Calculated properties

r2SCAN's bands fitted to HSE06's (with spin-orbit coupling) gives Th3P4-type Th3Sb4 (temperature: 600, bands: hse06, carriers: electrons, doping: 19) a band gap of the bands used, in HSE06 with spin-orbit coupling of 0.06 eV.
HSE06 gives Tm3W2O3S4Cl3 [P3] (remark: 4f levels left out) a theoretical least direct gap of 2.30 eV.
HSE06 predicts that ordered Cd0.5Zn0.5GeP2 [I-4, no. 82] has a theoretical least direct gap of 1.89 eV, a density of 4.36 g/cm³ and an energy above competing phases of 10 meV/atom.
r2SCAN gives Cs8Ta7SbF48 [R-3, no. 148] a formation energy of -3.4 eV/atom.
r2SCAN predicts that PbYCuSe3 [Cmcm, no. 63] has a formation energy of -1.2 eV/atom.
r2SCAN gives TaO [Fm-3m] a net magnetic moment of 0.0 μB/atom.
r2SCAN predicts that SrNb2O6 [P-31m, no. 162] has a formation energy of -3.1 eV/atom.
r2SCAN predicts that LaF3 [P63cm, no. 185] has a density of 5.95 g/cm³, an energy above competing phases of -872 meV/atom and a cohesive energy of 6.15 eV/atom. Measurements on LaF3 (P-3c1) find a density of 6 g/cm³ and a cohesive energy of 6.13 eV per atom (heats of formation).
r2SCAN+D3 gives NbS2I2 [C2/m, no. 12] a formation energy of -0.8 eV/atom.
HSE06 gives KCuO2 [Cmcm, no. 63] (remark: without LO-TO splitting) a highest zone-center phonon frequency of 708 cm-1.
HSE06+D3 predicts that LuTeI [Pmmn, no. 59] has a net magnetic moment of 0.0 μB/atom.
an independent-particle absorption spectrum (r2SCAN, shifted to HSE06's gap) gives Na7SbS6 [R3] an electronic permittivity by independent particles of 3.81, a long-wave birefringence by independent particles of 0.016, a long-wave refractive index by independent particles of 1.95, a spread of the onset of absorption between polarisations of 0.27 eV and a theoretical height of the onset of absorption above the band gap of 0.59 eV.
r2SCAN gives PbSn(BO3)2 [R-3] a density-of-states mass of the electrons of 0.54 mₑ, an electron mass in the lightest direction of 0.47 mₑ, an electron mass in the heaviest direction of 0.81 mₑ, an electrons' distance to the next band at their edge of 1.67 eV, a density-of-states mass of the holes of 8.97 mₑ and a hole mass in the lightest direction of 1.66 mₑ.
rev-vdW-DF2 gives PbTeI6 [R3, no. 146] an energy above competing phases of 1 meV/atom.
r2SCAN predicts that NbO(PO4) [P4/nmm, no. 129] has a density of 3.98 g/cm³, an energy above competing phases of 30 meV/atom and a cohesive energy of 6.10 eV/atom.
derived from perturbation theory for the dielectric response (r2SCAN) gives alpha-HfNBr a birefringence within the layers of 0.142.
r2SCAN predicts that Ce2SbON [P42/mmc, no. 131] has a theoretical band gap of 0.1 eV.
r2SCAN predicts that Na2Sn2O3 [P1, no. 1] has a formation energy of -1.5 eV/atom.
HSE06+D3 gives monoclinic Li2CO3 a net magnetic moment of 0.0 μB/atom.
r2SCAN gives YGaAl [P-6m2, no. 187] a density of 4.80 g/cm³, an energy above competing phases of 20 meV/atom, a cohesive energy of 4.17 eV/atom and a states at Fermi level of 0.40 per eV per atom.
r2SCAN predicts that Na2S [R3m] has a largest longitudinal piezoelectric stress coefficient e of 0.84 C/m², a largest longitudinal piezoelectric strain coefficient d of 25.8 pC/N, a largest longitudinal piezoelectric voltage coefficient g of 240.3 mV m/N, a largest piezoelectric shear coefficient of any cut of 18.8 pC/N, a hydrostatic piezoelectric coefficient of 24.4 pC/N and a largest coupling k² of a plate's longitudinal thickness vibration of 19.9 %.
r2SCAN+rVV10 predicts that SrHI [P-6m2, no. 187] has a net magnetic moment of 0.0 μB/atom.
HSE06 gives ordered Ga2Ge0.5Si0.5S2 [R3m, no. 160] a theoretical band gap of 1.3 eV.
r2SCAN predicts that ZrOsSn [P-62m, no. 189] has a net magnetic moment of 0.0 μB/atom.